First-principles data

Formula	Case	Method	Remark	Conduction band minimum below the vacuum level [eV]
LaScGeI2	sheet, on the lattice of LaYGeI2	DFT (PBEsol)	doubtful	4.5
GeSe	nanosheet, +1.5% biaxial strain in its plane	DFT (PBEsol)	-	3.6
SeTeW	nanosheet, -1.2% biaxial strain in its plane	WC	-	3.3
S2Se2TiZr	nanosheet, +1% uniaxial strain along a shortest lattice vector	r2SCAN meta-GGA	-	5.5
GaIn5Se6	nanosheet, -0.75% biaxial strain in its plane	PBE0@PBE	doubtful	3.7
As2S3	nanosheet, +2% uniaxial strain in its plane, at right angles to a shortest lattice vector	PBEsol+D3(BJ)	-	3.5
ordered W0.5Mo0.5O3	nanosheet, +1.2% uniaxial strain along a shortest lattice vector	DFT (PBE)	doubtful	7.0
GeS	sheet, +1.5% uniaxial strain along a shortest lattice vector, other dimensions held	HSE06@PBE	-	3.0